## CaCdOSe [P63mc]
HSE results
frequency of the lowest Γ-point optical mode (negative values denote imaginary frequencies): 45.77 cm^-1

## PdIn<sub>2</sub> [No. 225]
SevenNet-l3i5 (machine-learned potential) results
frequency of the lowest Γ-point optical mode (negative values denote imaginary frequencies): 112.8 cm^-1

## Ti [P6/mmm], +1.2% uniaxial strain along [1-100]
SG4 results
remark: without LO-TO splitting
top zone-centre optical mode: 224 cm^-1

## Zr<sub>2</sub>ReRh [No. 123]
GAM results
remark: without LO-TO splitting
top zone-centre optical mode: 264 cm^-1

## Ag<sub>3</sub>BiS<sub>4</sub> [No. 121]
SevenNet-0 (machine-learned potential) results
remark: doubtful: it relaxed to a cell whose proportions differ from the given one's by over 8%
average volume per atom: 25 Å3/atom

## Ca<sub>2</sub>O<sub>2</sub>Cl<sub>3</sub> [No. 12], [100] axis strained uniaxially by -2%
r²SCAN results
remark: without LO-TO splitting
top zone-centre optical mode: 1157 cm^-1

## SrAg<sub>2</sub>PbS<sub>4</sub> [No. 121]
HSE results
average volume per atom: 24 Å3/atom

## Zr<sub>3</sub>S<sub>3</sub>Se<sub>2</sub>Te [No. 156], ε<sub>biax</sub> = -1.6% in the (0001) plane
DFT-LDA results
average volume per atom: 22 Å3/atom

## WNbS<sub>2</sub>Se<sub>2</sub> [No. 187]
r²SCAN+D3(BJ) results
frequency of the lowest Γ-point optical mode (negative values denote imaginary frequencies): 23.24 cm^-1

## ordered CdS<sub>0.25</sub>Se<sub>0.25</sub>Te<sub>0.5</sub> [No. 121]
PET-MAD-S 1.6 (machine-learned potential) results
elastic modulus C<sub>44</sub>: 19.03 GPa
ν<sub>VRH</sub>: 0.361
polycrystalline P-wave velocity: 3.370 km/s
aggregate shear-wave velocity V<sub>S</sub>: 1.569 km/s
Θ<sub>D</sub> (elastic): 167.5 K

## IrPS [P213], +2.4% uniaxial strain along [001]
GGA-PBEsol results
remark: without LO-TO splitting
top zone-centre optical mode: 464 cm^-1

## CaIn2PbI3Br3 [P1]
HSE results
aggregate shear-wave velocity V<sub>S</sub>: 1.111 km/s
Θ<sub>D</sub> (elastic): 107.0 K